We ran PBE on SmCr4Fe2Ga6 (Immm, #71) and found that its enthalpy of formation is -0.11 eV/atom.
We ran PBEsol on GaSc3N4 (Pmmm) and found that its enthalpy of formation is -1.57 eV/atom.
We ran PBE on TaRu2 (Fd-3m, #227) and found that its enthalpy of formation is -0.06 eV/atom.
We ran PBE on MgCd3S2Se2 (Cm, #8) (remark: doubtful: it includes the strain energy of another functional's geometry) and found that its enthalpy of formation is -0.79 eV/atom.
When La2YScO6 (P3m1, #156) is calculated with PBEsol, the enthalpy of formation is -3.49 eV/atom.
We ran PBE on GaBBi2 (P3m1) and found that its enthalpy of formation is 0.56 eV/atom.
When Mo4Mn6Fe7C5 (Cm) is calculated with PBE, the enthalpy of formation is -0.01 eV/atom.
When HfZrNbN3 (Imm2, #44) is calculated with PBE, the enthalpy of formation is -1.62 eV/atom.